First-principles data

We ran harmonic transition-state theory on r2SCAN+rVV10//rev-vdW-DF2 on the reaction Ru(cymene)(tmm)* → Ru(CH2C(CH)CH2)(cymene)* + H* on Ru(0001) precovered with 5.0 H per nm² (1.59 nm² cell, cymene: p-cymene, tmm: trimethylenemethane) (remark: the same calculation in rev-vdW-DF2 missed its lab check on clean surfaces' barriers; the search may have missed a lower arrangement of the layer; any barrier to entering the layer is left out; may be too fast, as any rise to the separated fragments isn't counted) and found that its log10 of the reactive uptake coefficient at 300 °C, excluding site blocking by the layer is 0.0.
When *MoO₂Cl₂ → *MoO₂Cl + *Cl on Mo(110) predosed with hydrogen to 5.3 atoms nm⁻² (A = 1.12 nm²) is calculated with harmonic transition-state theory on rev-vdW-DF2 (remark: this method missed its lab check on clean surfaces' barriers; may be too fast, as any rise to the separated fragments isn't counted), the log10 of the reactive uptake coefficient at 300 °C, excluding site blocking by the layer is 0.0.